bare (0001) β-Si3N4, O atom (bonded to C, and to Si of the surface; one of 3 alike) of intact adsorbed W(CO)6, 0.67 nm⁻² coverage by r2SCAN on r2SCAN+rVV10 geometries (remark: the surface is metastable, as it has a lower form) -> net Bader charge of the oxygen atom in the ground state -1.39 e, Bader charge on core-ionised O, counting the hole's positive charge -0.82 e, adsorbate Bader electron gain in the core-hole state (overstates charge transfer) 0.29